Calculated properties

* HfK$_{2}$Se$_{3}$ (Cmcm): DFT-PBE mean atomic volume 33.2 Å3/atom
* RbGeI3 (Pna21): r2SCAN+rVV10 ΔE$_{f}$ -0.88 eV atom⁻¹
* CoMnCr$_{2}$P$_{2}$ (P2$_{1}$/m): DFT-r2SCAN ΔE$_{f}$ -0.55 eV atom⁻¹
* FePbF$_{7}$ (C2/c): r2SCAN+U magnetic moment 0.00 Bohr magnetons per atom